Simulation summary

At the r2SCAN+rVV10 level, the etch step (*O)3SiCl + HCl(g) + H2O(g) → (*O)2SiCl2 + *OH + H2O(g) (HCl breaking the Si-O back bond, with H2O as the proton's relay) on α-cristobalite SiO$_2$(101) slab terminated by 4.9 single Si–OH groups per nm² of surface (supercell cross-section 1.63 nm²) (remark: a proton is already shared or passed in the adsorbed state) shows a zero-point vibrational energy (ZPVE) correction to the barrier height from the adsorbed state of -0.10 eV and a ZPE contribution to E$_{coads}$ of both molecules before reaction of 0.26 eV.